Crystal  Space group  Case  Functional  Remark  Result
La2Cu2O5  Pbam  (010) surface, 10.4 Å film  r²SCAN+D3(BJ)  -  density of states within about 0.2 eV of the Fermi level 0.302 states/eV per atom
hafnium zirconium carbide Hf2Zr5C7  R-3m, No. 166  V_Zr (q = 0) center (site 3 of 3), supercell size: 42 atoms  rev-vdW-DF2  -  density of states within about 0.4 eV of the Fermi level 0.279 states/eV per atom
rhodium nickel selenide RhNi3Se8  P-3m1, No. 164  -  rVV10  -  volume 19.4 Å³/atom
magnesium yttrium scandium selenide MgY3Sc3Se8  R-3m, No. 166  V_Y (q = 0) center, 30-atom supercell, elemental reference states  DFT (LDA)  doubtful: it includes the strain energy of another functional's geometry  formation energy 2.39 eV
MgNb2Rh3 intermetallic  P4/mmm, No. 123  (1 1 0)-oriented surface, 4.1 Å thick  DFT-r2SCAN  doubtful  density of states within about 0.2 eV of the Fermi level 0.779 states/eV per atom
Ti2Mo  I4/mmm  (001) surface, 9.4 Å film  DFT-HSE06  -  density of states within about 0.2 eV of the Fermi level 1.085 states/eV per atom
powellite (calcium molybdate)  -  (0 0 1)-oriented surface, 11.3 Å thick  DFT-PBEsol  -  ionization potential 7.40 eV
hcp elemental silver(10-11) surface  -  6.6 Å thick  DFT-r2SCAN  -  density of states within about 0.2 eV of the Fermi level 0.291 states/eV per atom
Co3SiGe  Cm  -  r²SCAN-L  -  density of states within about 0.4 eV of the Fermi level 0.510 states/eV per atom
GaLiSi2O6 clinopyroxene  C2/c, No. 15  Ge_Si center, 1/8 substitution  PBEsol+D3(BJ)  doubtful: it includes the strain energy of another functional's geometry  substitution energy 3.85 eV
magnesium lanthanum niobium oxide MgLa2NbO6  R-3, No. 148  (11-20)-oriented surface, 8.6 Å thick  DFT-r2SCAN  -  mean distance to the nearest neighbour 2.054 Å; distance between the film's outermost nuclei 7.828 Å; shortest distance between two atoms 1.890 Å
HoPdBi  F-43m  -  DFT-HSE06  -  density of states within about 0.4 eV of the Fermi level 1.431 states/eV per atom; spin polarisation near the Fermi level -72.44 %; largest spin moment on one atom 3.444 μB
Au8Ag3 intermetallic  C2/m, No. 12  -  DFT-PBEsol  without LO-TO splitting  highest zone-center phonon 156 cm-1
Pt3NiAl5 intermetallic  P3m1, No. 156  (11-20)-oriented surface, 6.2 Å thick  PET-OMat-S (machine-learned potential)  -  surface energy 1.24 J/m2
strontium monofluorophosphate (SrPO3F)  P2_1/c, No. 14  -  DFT-PBEsol  -  transverse speed of sound in a polycrystal 2.837 km/s; elastic Debye temperature 393.8 K
PdCd  P4/mmm  (110) surface, 10.6 Å film  DFT-r2SCAN  -  work function 4.22 eV
Ti3Au5 intermetallic  P4/mmm, No. 123  (1 1 0)-oriented surface, 4.8 Å thick  DFT-HSE06  -  work function 4.40 eV
Zr3GeSi  C2/m, No. 12  V_Zr (q = 0) center (next to 4 Ge and 2 Si), supercell size: 30 atoms  SOGGA11  -  density of states within about 0.4 eV of the Fermi level 0.727 states/eV per atom
ScZr2Rh4Zn intermetallic  R-3m, No. 166  -  DFT-r2SCAN  -  lattice constant a 4.508 Å; lattice constant c 22.19 Å
CrTa2NbC4  R3m  W substituting for Nb, 1 in 4  DFT-PBEsol  -  density of states within about 0.4 eV of the Fermi level 0.431 states/eV per atom; spin polarisation near the Fermi level 16.43 %; net spin moment of the cell 6.208 μB; largest spin moment on one atom 1.604 μB
MgIr3  I4/mmm  neutral H interstitial, 32-atom cell, Ir-rich  PET-OMat-S (machine-learned potential)  -  formation energy 0.41 eV
V2GeO6  C2/m  -  vdW-DF2  doubtful: it includes the strain energy of another functional's geometry  formation energy -2.24 eV/atom
CaZnTeO5  C2/c  -  DFT-HSE06  -  calculated widest gap near the Fermi level 3.821 eV; calculated gap between filled and empty levels 3.821 eV
RhPdBi4 intermetallic  P4/mmm, No. 123  Cd_Bi center, 1/16 substitution  DFT-r2SCAN  -  lattice constant a 4.743 Å; lattice constant c 6.748 Å; mean distance from the doped site to its 10 nearest neighbours 3.137 Å; change in volume per atom -1.112 %